Formula  Space group  Functional  Mixing energy relative to ZnNbF₆ and ZnTaF₆ in the Fm3̄m structure [meV per atom]
Zn3TaNb2F18  Immm  r2SCAN  -7.488